| compound | space group | system | functional | result |
|---|---|---|---|---|
| ScInN<sub>2</sub> (scandium indium nitride) | P3m1 | biaxially strained by -2% in the (0001) plane | PBEsol | a 3.465 angstrom; cell parameter along the c axis 5.595 angstrom; volumetric mass density 5.359 g/cm^3; average nearest-neighbour interatomic distance 2.099 angstrom; shortest N–neighbor distance in the first coordination shell 2.086 angstrom; d<sub>max</sub> from N to its first coordination shell 2.170 angstrom |
| Sc<sub>5</sub>AlN<sub>6</sub> (scandium aluminum nitride) | P-3m1 | - | MACE-MPA-0 (machine-learned potential) | Voigt–Reuss–Hill shear modulus 152.7 GPa; polycrystalline Young's modulus (Hill) 367.3 GPa; elastic tensor component C<sub>11</sub> 422.9 GPa; elastic tensor component C<sub>12</sub> 112.5 GPa; elastic tensor component C<sub>13</sub> 83.12 GPa; elastic tensor component C<sub>33</sub> 452.3 GPa |
| WMoSe<sub>3</sub>Te | P3m1 | - | PBE+D3(BJ) | a 3.334 angstrom; cell parameter along the c axis 12.98 angstrom; volumetric mass density 8.567 g/cm^3; average nearest-neighbour interatomic distance 2.567 angstrom |
| PbSi5Ge6 | Cm | - | AM05 | average DOS within approximately ±0.4 eV of the Fermi level 0.072 states/eV per atom |
| L10 NiFe | - | biaxially strained by -1.5% in the (001) plane | PBEsol | lowest q = 0 optical phonon frequency ν<sub>opt</sub> (minus sign if imaginary) 211.0 cm-1 |
| In3GaSe4 | P3m1 | -2% biaxial strain in the (10-10) plane | MACE-MPA-0+D3(BJ) (machine-learned potential) | volume 28.0 Å³/atom |
| Mg<sub>2</sub>Cd<sub>3</sub>O<sub>5</sub> (magnesium cadmium oxide) | I-4m2 | at 12 GPa | PBE | a 3.324 angstrom; cell parameter along the c axis 24.55 angstrom; volumetric mass density 5.705 g/cm^3; average nearest-neighbour interatomic distance 2.027 angstrom |
| PrNi<sub>2</sub>B<sub>2</sub>C | I4/mmm | biaxially strained by +2.4% in the (110) plane | PBEsol | volume 11.2 Å³/atom |